* In3GaSe2S2 in P3m1, neutral In vacancy (site 2 of 6), 48-atom cell: r2SCAN+D3(BJ) average outward displacement of the defect's nearest neighbors -0.437 angstrom, maximum host-atom displacement Δr_max 1.790 angstrom
* SrZn2GeSi in I4mm, neutral Si vacancy, 25-atom cell: DFT-r2SCAN average outward displacement of the defect's nearest neighbors -0.128 angstrom, maximum host-atom displacement Δr_max 0.146 angstrom
* cubic chromium indium silicide Cr6InSi in Pm-3, neutral silicon-site vacancy, 32 atoms per supercell: DFT-r2SCAN average outward displacement of the defect's nearest neighbors -0.079 angstrom, maximum host-atom displacement Δr_max 0.085 angstrom
* SrCaAgBi in F-43m, neutral Bi-on-Ca antisite, 32-atom cell: DFT-r2SCAN average outward displacement of the defect's nearest neighbors 0.047 angstrom, maximum host-atom displacement Δr_max 0.132 angstrom
* trigonal MoW2S5Te in P3m1, neutral sulfur-site vacancy (site 3 of 5), 36 atoms per supercell: r2SCAN+D3(BJ) average outward displacement of the defect's nearest neighbors -0.041 angstrom, maximum host-atom displacement Δr_max 0.043 angstrom
* tetragonal intermetallic Co3CuAl2 in P4mm, neutral aluminum-site vacancy (next to 4 Al, 6 Co and 4 Cu), 24 atoms per supercell: DFT-PBEsol average outward displacement of the defect's nearest neighbors -0.048 angstrom, maximum host-atom displacement Δr_max 0.166 angstrom
* monoclinic ordered HfS0.75SeTe0.25 in Pm, neutral sulfur-site vacancy (site 2 of 3), 24 atoms per supercell: r2SCAN+D3(BJ) average outward displacement of the defect's nearest neighbors 0.084 angstrom, maximum host-atom displacement Δr_max 0.113 angstrom
* CsKO in C2/m, neutral K vacancy, 36-atom cell: DFT-PBEsol average outward displacement of the defect's nearest neighbors 0.399 angstrom, maximum host-atom displacement Δr_max 0.440 angstrom
* rhombohedral AlIn6As4Sb3 in R3m, neutral antimony-site vacancy (next to 1 Al and 3 In), 42 atoms per supercell: DFT-r2SCAN average outward displacement of the defect's nearest neighbors -0.343 angstrom, maximum host-atom displacement Δr_max 0.597 angstrom
* trigonal Al3AuNiPdHf3 in P3, neutral gold-on-aluminum antisite defect, 27 atoms per supercell: DFT-r2SCAN average outward displacement of the defect's nearest neighbors 0.018 angstrom, maximum host-atom displacement Δr_max 0.216 angstrom
* Pb3Hf2SnO9 in P3m1, neutral Hf vacancy (site 1 of 2), 30-atom cell: DFT-r2SCAN average outward displacement of the defect's nearest neighbors 0.156 angstrom, maximum host-atom displacement Δr_max 0.884 angstrom
* hexagonal calcium indium germanide CaInGe in P6_3/mmc, neutral calcium-on-indium antisite defect, 36 atoms per supercell: DFT-r2SCAN average outward displacement of the defect's nearest neighbors -0.046 angstrom, maximum host-atom displacement Δr_max 0.398 angstrom